Calculated properties

orthorhombic BaPbTi2O6 [Pmm2, No. 25] was studied in DFT-PBEsol, where its bulk modulus B0 equals 107 GPa.

Within DFT-PBEsol, orthorhombic Be4MgSe4Te [Imm2, No. 44] is found to have a formation energy from the elements of -0.7 eV/atom.

Within DFT-r2SCAN, orthorhombic Sc2Ni4BCSi2 [Amm2, No. 38] is found to have a mass density of 5.803 g cm⁻³, an average nearest-neighbor distance of 2.169 angstrom, a lattice constant a of 5.081 angstrom, a b-axis lattice constant of 5.078 angstrom, a cell length c of 8.955 angstrom and an average distance from the Ni site to its 4 nearest neighbors of 2.193 angstrom.

Within EAM (force field), tetragonal TiNiCo5 [P4/mmm, No. 123] (remark: doubtful: it relaxed to a cell whose proportions differ from the given one's by over 8%) is found to have a frequency of the lowest Γ-point optical mode (negative values denote imaginary frequencies) of 112.2 cm^-1.

Within DFT-PBEsol, CuPt-ordered In2PAs is found to have a frequency of the lowest Γ-point optical mode (negative values denote imaginary frequencies) of 46.00 cm^-1, an average lattice thermal conductivity at 300 K of 31.58 W/mK, a κph(300 K) perpendicular to the c axis of 30.83 W/mK, a lattice thermal conductivity κL along c at 300 K of 33.09 W/mK and a direction-averaged lattice contribution to the thermal conductivity at 300 K with every element isotopically pure of 31.68 W/mK.

monoclinic TaV2N [C2/m, No. 12] was studied in DFT-HSE06, where its bulk modulus B0 equals 266 GPa.

Within DFT-r2SCAN, monoclinic K4SiCN4 [C2/m, No. 12] is found to have an average volume per atom of 20 Å³ per atom.

Within r²SCAN+D3(BJ)-ATM, monoclinic Cu2Al2STe3 [C2, No. 5] is found to have an effective mass of electrons of 0.22 m_0.